At the rMS-RPBEl level, IrCoLuGe2 (space group I-4m2, #119) shows an electronic density of states near the Fermi level (within about 0.2 eV) of 0.352 states/eV per atom.
According to r²SCAN, Y3CdC (space group Pm-3m, #221) (on the lattice of MgY3C) (remark: doubtful: the average over energy may be far from the value at the Fermi level itself, and can even change the other way) has an electronic density of states near the Fermi level (within about 0.2 eV) of 1.320 states/eV per atom.
At the rev-vdW-DF2 level, NiPdGe (space group P4/nmm, #129) (+1.5% biaxial strain in the (110) plane) shows an electronic density of states near the Fermi level (within about 0.2 eV) of 0.188 states/eV per atom.
At the r²SCAN+rVV10 level, Ge2Se3 (space group R-3m) shows an electronic density of states near the Fermi level (within about 0.2 eV) of 0.417 states/eV per atom.